Calculated properties

AlLa2Zn (P4/mmm)
functional: r²SCAN
volume-normalized absorption cross section of a small nanosphere in water (400–700 nm): 15 μm²/μm³
volume-normalized absorption cross section of a small nanosphere in water (700–1350 nm): 3.9 μm²/μm³

Mo4Ta4W3 (C2/m)
functional: r²SCAN
volume-normalized absorption cross section of a small nanosphere in water (400–700 nm): 11 μm²/μm³
volume-normalized absorption cross section of a small nanosphere in water (700–1350 nm): 3.8 μm²/μm³

GaGe4Sr2Zn3 (P-4m2)
functional: r²SCAN
volume-normalized absorption cross section of a small nanosphere in water (400–700 nm): 12 μm²/μm³
volume-normalized absorption cross section of a small nanosphere in water (700–1350 nm): 5.5 μm²/μm³

Mg5Pt6Sn (Cmmm)
functional: r²SCAN
volume-normalized absorption cross section of a small nanosphere in water (400–700 nm): 19 μm²/μm³
volume-normalized absorption cross section of a small nanosphere in water (700–1350 nm): 4.8 μm²/μm³

Al3Rh4Zn (Pmmm)
functional: r²SCAN
volume-normalized absorption cross section of a small nanosphere in water (400–700 nm): 16 μm²/μm³
volume-normalized absorption cross section of a small nanosphere in water (700–1350 nm): 6.2 μm²/μm³

GaSbTe2 (R-3m)
functional: r2SCAN+rVV10
volume-normalized absorption cross section of a small nanosphere in water (400–700 nm): 7.5 μm²/μm³
volume-normalized absorption cross section of a small nanosphere in water (700–1350 nm): 1.5 μm²/μm³

As2GeSY4 (P2/m)
functional: r²SCAN
volume-normalized absorption cross section of a small nanosphere in water (400–700 nm): 14 μm²/μm³
volume-normalized absorption cross section of a small nanosphere in water (700–1350 nm): 7.2 μm²/μm³

AlW3 (Pm-3n)
functional: r²SCAN
volume-normalized absorption cross section of a small nanosphere in water (400–700 nm): 9.1 μm²/μm³
volume-normalized absorption cross section of a small nanosphere in water (700–1350 nm): 3.7 μm²/μm³

La2RhSi (Amm2)
functional: r²SCAN
volume-normalized absorption cross section of a small nanosphere in water (400–700 nm): 17 μm²/μm³
volume-normalized absorption cross section of a small nanosphere in water (700–1350 nm): 5.4 μm²/μm³

CuMoPd6 (P4/mmm)
functional: r²SCAN
volume-normalized absorption cross section of a small nanosphere in water (400–700 nm): 9.4 μm²/μm³
volume-normalized absorption cross section of a small nanosphere in water (700–1350 nm): 2.2 μm²/μm³

MoNiP (Pnma)
functional: r²SCAN
volume-normalized absorption cross section of a small nanosphere in water (400–700 nm): 11 μm²/μm³
volume-normalized absorption cross section of a small nanosphere in water (700–1350 nm): 4.9 μm²/μm³

Ca2GaIn (P4/mmm)
functional: r²SCAN
volume-normalized absorption cross section of a small nanosphere in water (400–700 nm): 25 μm²/μm³
volume-normalized absorption cross section of a small nanosphere in water (700–1350 nm): 5.6 μm²/μm³

AlCu2Hf2InPd2 (P-4m2)
functional: r²SCAN
volume-normalized absorption cross section of a small nanosphere in water (400–700 nm): 17 μm²/μm³
volume-normalized absorption cross section of a small nanosphere in water (700–1350 nm): 5.1 μm²/μm³

Ca3Cu2Ge3 (Cmcm)
functional: r²SCAN
volume-normalized absorption cross section of a small nanosphere in water (400–700 nm): 15 μm²/μm³
volume-normalized absorption cross section of a small nanosphere in water (700–1350 nm): 8.0 μm²/μm³

LaIr2B2C (I4/mmm)
functional: r²SCAN
volume-normalized absorption cross section of a small nanosphere in water (400–700 nm): 15 μm²/μm³
volume-normalized absorption cross section of a small nanosphere in water (700–1350 nm): 7.1 μm²/μm³

Bi8La4Ni3 (P-4m2)
functional: r2SCAN+rVV10
volume-normalized absorption cross section of a small nanosphere in water (400–700 nm): 19 μm²/μm³
volume-normalized absorption cross section of a small nanosphere in water (700–1350 nm): 6.5 μm²/μm³